| Formula | Space group | Theory | me* along c [m_e] | Electron effective mass along a [m_e] | Electron effective mass along the b axis [m_e] |
|---|---|---|---|---|---|
| Na3AlP2 | Ibam | DFT (r2SCAN) | 0.39 | 0.53 | 0.65 |